Simulation summary

r2SCAN+rVV10 predicts that polar orthorhombic (Pca21) ZrO2 with Ga on 6.25% of the cation sites and compensating vacancies on 1.56% of the O sites ((111) film at -1% biaxial strain, one quasi-random Zr30Ga2O63 cell, uniform polarization reversal with the polar and spacer layers swapping roles) (remark: not checked against measurements; the polar phase is strongly distorted) has a transition-state energy for polarization switching, relative to the initial polar state of 20.8 meV per formula unit, an E_reversed − E_initial (dopants fixed in place) of 17.1 meV per formula unit, a c-axis spontaneous polarization, half the polarization change on switching of 38.0 μC cm⁻² and a Ps (⊥ film plane) of 22.5 μC cm⁻².
DFT-LDA predicts that wurtzite AlN:Mg,Zr (12.5 cation% Mg, 12.5 cation% Zr, substituted as whole cation columns along c) (mechanically free, Al36Mg6Zr6N48 cell, lowest of the unconstrained pathways found for reversing the polarization of 48 formula units) (remark: not checked against measurements) has a transition-state energy for polarization switching, relative to the initial polar state of 71.0 meV per formula unit.
r2SCAN+rVV10 gives polar Pca2₁ ZrO2 with cation-site Ta and anion-site N fractions of 6.25% and 3.12% respectively (at zero stress, one Zr30Ta2O62N2 SQS realization, spatially uniform switching, roles of polar and spacer layers exchanged) (remark: not checked against measurements; the band's highest image may be no saddle; another path to the same state is lower) a transition-state energy for polarization switching, relative to the initial polar state of 95.4 meV per formula unit.
r²SCAN gives Li-substituted polar orthorhombic HfO2 with Li on 6.25% of cation sites and 4.69% of the O sites vacant to compensate it (no applied stress, one quasirandom Hf30Li2O61 supercell, single-domain homogeneous reversal by way of the T phase (P4_2/nmc)) (remark: not checked against measurements; the tetragonal structure is distorted) a transition-state energy for polarization switching, relative to the initial polar state of 22.3 meV per formula unit, an E_reversed − E_initial (dopants fixed in place) of 6.4 meV per formula unit and a c-axis spontaneous polarization, half the polarization change on switching of 39.3 μC cm⁻².
HSE06 on r2SCAN+rVV10 geometries gives Tb-substituted polar orthorhombic HfO2 with Tb on 6.25% of cation sites and 1.56% of the O sites vacant to compensate it (no applied stress, one quasirandom Hf30Tb2O63 supercell, single-domain homogeneous reversal by way of the T phase (P4_2/nmc)) (remark: not checked against measurements; the tetragonal structure is distorted) a transition-state energy for polarization switching, relative to the initial polar state of 63.0 meV per formula unit.
r2SCAN+rVV10 predicts that cation-codoped polar orthorhombic ZrO2 containing La (9.38% of cation sites) and V (9.38% of cation sites) (at zero stress, one Zr26La3V3O64 SQS realization, spatially uniform switching, roles of polar and spacer layers exchanged) (remark: not checked against measurements; the polar phase is strongly distorted) has a transition-state energy for polarization switching, relative to the initial polar state of 30.1 meV per formula unit, an E_reversed − E_initial (dopants fixed in place) of 14.2 meV per formula unit and a c-axis spontaneous polarization, half the polarization change on switching of 42.3 μC cm⁻².
GGA-PBEsol gives wurtzite AlN with Ca on 8.33% of the cation sites and Hf on 8.33% of the cation sites ((0001) film at +2% biaxial strain, one quasi-random Al40Ca4Hf4N48 cell, uniform polarization reversal through the layered hexagonal structure) (remark: not checked against measurements) a transition-state energy for polarization switching, relative to the initial polar state of 197.6 meV per formula unit, an E_reversed − E_initial (dopants fixed in place) of 11.5 meV per formula unit and a c-axis spontaneous polarization, half the polarization change on switching of 109.7 μC cm⁻².
GGA-PBEsol gives Hf0.5Zr0.5O2 in the polar orthorhombic Pca2_1 phase (uniform switching through the tetragonal structure, (011) film, ε_biax = 0%, one quasirandom Hf16Zr16O64 cell) (remark: not checked against measurements) a transition-state energy for polarization switching, relative to the initial polar state of 61.1 meV per formula unit and a c-axis spontaneous polarization, half the polarization change on switching of 54.5 μC cm⁻².
GGA-PBEsol predicts that polar orthorhombic (Pca21) HfO2 with Al on 12.5% of the cation sites and compensating vacancies on 3.12% of the O sites ((111) film at 0% biaxial strain, one quasi-random Hf28Al4O62 cell, uniform polarization reversal with oxygen crossing the cation planes, through Pbcm) (remark: not checked against measurements; a more distorted form of the stress-free polar phase is lower) has a transition-state energy for polarization switching, relative to the initial polar state of 175.5 meV per formula unit, an E_reversed − E_initial (dopants fixed in place) of 17.8 meV per formula unit and a c-axis spontaneous polarization, half the polarization change on switching of 82.9 μC cm⁻².
r²SCAN predicts that La-substituted polar orthorhombic HfO2 with La on 12.5% of cation sites and 3.12% of the O sites vacant to compensate it (biaxially strained (-2%) (001) film, single Hf28La4O62 SQS, coherent polarization reversal, O-crossing path through Pbcm (cation planes traversed)) (remark: not checked against measurements; the polar phase is strongly distorted) has a transition-state energy for polarization switching, relative to the initial polar state of 184.1 meV per formula unit, an E_reversed − E_initial (dopants fixed in place) of 73.0 meV per formula unit and a c-axis spontaneous polarization, half the polarization change on switching of 77.9 μC cm⁻².
DFT-LDA gives polar orthorhombic (Pca21) ZrO2 with Ba on 6.25% of the cation sites and Nb on 12.5% of the cation sites (stress-free, one quasi-random Zr26Nb4Ba2O64 cell, uniform polarization reversal through the tetragonal structure) (remark: not checked against measurements) a transition-state energy for polarization switching, relative to the initial polar state of 30.1 meV per formula unit, an E_reversed − E_initial (dopants fixed in place) of -16.3 meV per formula unit and a c-axis spontaneous polarization, half the polarization change on switching of 56.9 μC cm⁻².
r2SCAN+rVV10 predicts that Pca21 Hf0.5Zr0.5O2 with Se replacing 3.12% of the anions (zero stress, one Hf16Zr16O62Se2 SQS supercell, coherent switching, oxygen moving across the cation planes, Pbcm pathway) (remark: not checked against measurements) has a transition-state energy for polarization switching, relative to the initial polar state of 92.1 meV per formula unit, an E_reversed − E_initial (dopants fixed in place) of -1.3 meV per formula unit and a c-axis spontaneous polarization, half the polarization change on switching of 56.4 μC cm⁻².
GGA-PBEsol predicts that cation-codoped polar orthorhombic HfO2 containing Ca (6.25% of cation sites) and Nb (12.5% of cation sites) (no applied stress, one quasirandom Hf26Nb4Ca2O64 supercell, single-domain homogeneous reversal by way of the T phase (P4_2/nmc)) (remark: not checked against measurements; the tetragonal structure is distorted) has a transition-state energy for polarization switching, relative to the initial polar state of 58.3 meV per formula unit, an E_reversed − E_initial (dopants fixed in place) of -16.0 meV per formula unit and a c-axis spontaneous polarization, half the polarization change on switching of 53.1 μC cm⁻².
HSE06 on r2SCAN+rVV10 geometries predicts that Al-substituted polar orthorhombic Hf0.75Zr0.25O2 with Al on 6.25% of cation sites and 1.56% of the O sites vacant to compensate it (at zero stress, one Hf23Zr7Al2O63 SQS realization, spatially uniform switching, roles of polar and spacer layers exchanged) (remark: not checked against measurements) has a transition-state energy for polarization switching, relative to the initial polar state of 43.8 meV per formula unit.
DFT-LDA gives wurtzite ZnO co-doped with Li (25% of cation sites) and Al (25% of cation sites) (zero stress, single Zn24Li12Al12O48 SQS, lowest-energy unconstrained switching path found, 48 f.u. reversed) (remark: not checked against measurements) a transition-state energy for polarization switching, relative to the initial polar state of 37.2 meV per formula unit.
r2SCAN+rVV10 gives phosphorus-substituted Al0.67Sc0.33N in the wurtzite structure at an anion-site concentration of 4.17% (zero stress, one Al32Sc16P2N46 SQS supercell, coherent switching path through the planar layered-hexagonal structure) (remark: not checked against measurements) a transition-state energy for polarization switching, relative to the initial polar state of 152.3 meV per formula unit, an E_reversed − E_initial (dopants fixed in place) of 2.8 meV per formula unit and a c-axis spontaneous polarization, half the polarization change on switching of 109.2 μC cm⁻².
HSE06 on r2SCAN+rVV10 geometries gives wurtzite AlN co-doped with B (16.7% of cation sites) and Lu (16.7% of cation sites) (zero stress, single Al32B8Lu8N48 SQS, lowest-energy unconstrained switching path found, 48 f.u. reversed) (remark: not checked against measurements) a transition-state energy for polarization switching, relative to the initial polar state of 27.0 meV per formula unit.
GGA-PBEsol predicts that Er-substituted polar orthorhombic HfO2 with Er on 6.25% of cation sites and 1.56% of the O sites vacant to compensate it ((111) epitaxial film, 0% biaxial strain, alloy modeled by one Hf30Er2O63 SQS, polarization reversal of 32 formula units along the lowest path found without constraints) (remark: not checked against measurements) has a transition-state energy for polarization switching, relative to the initial polar state of 45.1 meV per formula unit.
r²SCAN predicts that polar orthorhombic (Pca21) Hf0.5Zr0.5O2 with Ce on 12.5% of the cation sites ((111) film at +2% biaxial strain, one quasi-random Hf14Zr14Ce4O64 cell, uniform polarization reversal with oxygen crossing the cation planes, through Pbcm) (remark: not checked against measurements) has a transition-state energy for polarization switching, relative to the initial polar state of 168.5 meV per formula unit, an E_reversed − E_initial (dopants fixed in place) of -7.9 meV per formula unit and a c-axis spontaneous polarization, half the polarization change on switching of 76.4 μC cm⁻².
r2SCAN+rVV10 gives wurtzite ZnO doped with Ga (4.17% of cation sites), charge-compensated by cation vacancies (2.08% of cation sites) (zero stress, single Zn45Ga2O48 SQS, lowest-energy unconstrained switching path found, 48 f.u. reversed) (remark: not checked against measurements) a transition-state energy for polarization switching, relative to the initial polar state of 53.7 meV per formula unit.
r2SCAN+rVV10 predicts that wurtzite AlN co-doped with Mg (8.33% of cation sites) and Hf (8.33% of cation sites) ((0001) epitaxial film, -2% biaxial strain, alloy modeled by one Al40Mg4Hf4N48 SQS, polarization reversal of 48 formula units along the lowest path found without constraints) (remark: not checked against measurements) has a transition-state energy for polarization switching, relative to the initial polar state of 94.0 meV per formula unit.
DFT-LDA predicts that charge-compensated Gd/Si co-doped polar orthorhombic HfO2 (Pca2_1) with Gd on 12.5% and Si on 6.25% of cation sites and vacancies on 3.12% of O sites (no applied stress, one quasirandom Hf26Gd4Si2O62 supercell, single-domain homogeneous reversal by way of the T phase (P4_2/nmc)) (remark: not checked against measurements; the polar phase is strongly distorted; includes an atom's hop to another site; the tetragonal structure is distorted) has a transition-state energy for polarization switching, relative to the initial polar state of 74.4 meV per formula unit, an E_reversed − E_initial (dopants fixed in place) of 20.3 meV per formula unit and a c-axis spontaneous polarization, half the polarization change on switching of 41.3 μC cm⁻².
r²SCAN gives cation-codoped polar orthorhombic ZrO2 containing Ca (6.25% of cation sites) and Ta (12.5% of cation sites) (zero stress, one Zr26Ta4Ca2O64 SQS supercell, coherent switching, oxygen moving across the cation planes, Pbcm pathway) (remark: not checked against measurements) a transition-state energy for polarization switching, relative to the initial polar state of 140.9 meV per formula unit, an E_reversed − E_initial (dopants fixed in place) of 3.5 meV per formula unit and a c-axis spontaneous polarization, half the polarization change on switching of 70.4 μC cm⁻².
GGA-PBEsol predicts that Sc-substituted polar orthorhombic Hf0.5Zr0.5O2 with Sc on 12.5% of cation sites and 3.12% of the O sites vacant to compensate it ((001) epitaxial film, +2% biaxial strain, alloy modeled by one Hf14Zr14Sc4O62 SQS, polarization reversal of 32 formula units along the lowest path found without constraints) (remark: not checked against measurements) has a transition-state energy for polarization switching, relative to the initial polar state of 18.6 meV per formula unit.